In3NPAs (P3m1) by r2SCAN => a 4.004 angstrom, c lattice constant 9.941 angstrom
Ti4Si3Ge (Fmmm), Ta incorporated on the Ti sublattice (site 2 of 2), 1-in-16 replacement by r2SCAN+SOC => mean density of states in a window of roughly ±0.4 eV centred on EF 0.560 states/eV per atom
SiP (C2/m), 2D sheet, 3-layer by rVV10 => cleavage energy Ecl 0.39 J/m2
YPbPS (P4/mmm), (110) surface, 11.6 Å film by PBE => γ_surf 0.43 J/m2
Fe2CoAl (110) (P4/mmm), film thickness 3.9 Å by PBEsol => mean density of states in a window of roughly ±0.2 eV centred on EF 0.976 states/eV per atom, DOS spin polarization near EF -48.92 %, largest single-site spin moment (m_max) 2.455 μB
Sn2GeSi (010) (Cm), film thickness 11.0 Å by PBEsol => γ_surf 0.59 J/m2
TaNbSb2 (Imm2) by PBEsol => mean atomic volume 20.7 Å³ per atom
Ba2PtH6 (110) (Cmce), film thickness 10.9 Å by PET-MAD-S 1.6 (machine-learned potential) => γ_surf 0.58 J/m2
TaTiAl8 (110) (P2/m), film thickness 7.6 Å by PBE => E_vac − EF 4.17 eV
HfZrTi2O8 (Imm2), Nb incorporated on the Ti sublattice (site 1 of 2), 1-in-6 replacement by r2SCAN+rVV10 => total spin moment per cell 1 μB, largest single-site spin moment (m_max) 0.261 μB
NaInTe2 (101) (I4/mcm), film thickness 5.4 Å by PBE0@PBE => E_vac − E_VBM 4.99 eV
MgZnO2 (010) (Pmmn), film thickness 4.2 Å by revPBE+D3(BJ) (remark: doubtful: it includes the strain energy of another functional's geometry) => γ_surf 1.53 J/m2
Hf3Co2Ge3 (Cmcm), (001) surface, 6.6 Å film by r2SCAN => E_vac − EF 4.59 eV
CsRbI2 (11-20) (R-3m), film thickness 13.5 Å by HSE06@PBE => electron affinity χ 1.58 eV
LaYAl2O6 (R32), neutral O monovacancy (6-fold site), 40-atom cell, chemical potentials of the pure elements by PBEsol => defect formation enthalpy ΔHf 6.28 eV
PdNi4 (10-11) (R-3m), film thickness 4.4 Å by PBEsol => avg. NN distance rNN 2.363 angstrom, extent of the slab's atomic coordinates along the surface normal 3.592 angstrom, shortest interatomic distance 2.310 angstrom
As2S3 (P-1), 2D sheet, 2-layer by r2SCAN => electron affinity χ 3.54 eV
InN, Cd incorporated on the In sublattice, 1-in-18 replacement by revPBE (remark: doubtful: it includes the strain energy of another functional's geometry) => ΔE_sub 2.07 eV
ZnSiN2 (11-20) (P3m1), film thickness 6.1 Å by PBEsol => E_vac − E_VBM 5.44 eV
Si3C2Ge (Imm2), (100) surface, 9.7 Å film by r2SCAN => E_vac − E_VBM 5.47 eV
InAlN2 (Pmc21), (010) surface, 17.3 Å film by HSE06@PBE => theoretical bandgap energy 2.16 eV; vs measured: Al0.5In0.5N (alloy, wurtzite, P63mc): optical gap = 2.56 eV (film, sputtered on sapphire, degenerate n-type 10^20-10^21 cm-3, Burstein-Moss shifted)
ReSSe (P-3m1), 2D sheet, 4-layer by PBEsol => mean density of states in a window of roughly ±0.2 eV centred on EF 0.590 states/eV per atom
Sc2InN3 (001) (Immm), film thickness 19.2 Å by LDA => electron affinity χ 3.67 eV
GaTeCl (Pnnm), 2D sheet, 2-layer by PBE+D3(BJ) => avg. NN distance rNN 2.351 angstrom, out-of-plane distance between the outermost atoms 12.39 angstrom, average interlayer spacing 7.208 angstrom